Gd5CuBi3 [P63/mcm, no. 193] | r2SCAN+rVV10 | absolute value of the nuclear quadrupole coupling constant of bismuth 113 MHz | highest-frequency Bi NQR line 18.5 MHz